Calculations on randomly placed Ir atoms on Si sites in IrSi in Pnma (12.0 per 100 lattice sites, or 24% of the Si sites) with PBEsol (remark: part may come from the host's own distortion; many defects may have changed form on relaxing; a cell changed shape, which a film might not allow) yield a root-mean-square displacement of the atoms from their lattice sites of 0.32 Å and a largest principal strain against the perfect crystal at equal volume (in any cell, uncertain by up to 2 points) of 8.3 %.
With PBEsol, we obtain for a random distribution of S on the N sublattice of cubic hafnium nitride HfN in Fm-3m, cubic (N-site fraction 6%, overall site fraction 2.9/100) a root-mean-square displacement of the atoms from their lattice sites of 0.08 Å and a largest principal strain against the perfect crystal at equal volume (in any cell, uncertain by up to 2 points) of 0.3 %.